First-principles data

Within GGA-PBE, hexagonal NbTaN2 [No. 187] is found to have an average volume per atom of 10.9 Å³ per atom.
tetragonal MgLi [No. 123] ((1,1) superlattice) was studied in PW91, where its average volume per atom equals 20.2 Å³ per atom.